How well do first-principles methods describe Ba2HgS3 (Pnma)?

Density: calculated: DFT-r2SCAN 5.55 g/cm³; DFT-HSE06 5.537 g/cm³; r²SCAN+rVV10 5.67 g/cm³ | measured: 5.65 g/cm³ (orthorhombic, X-ray density); 5.59 g/cm³ (measured density)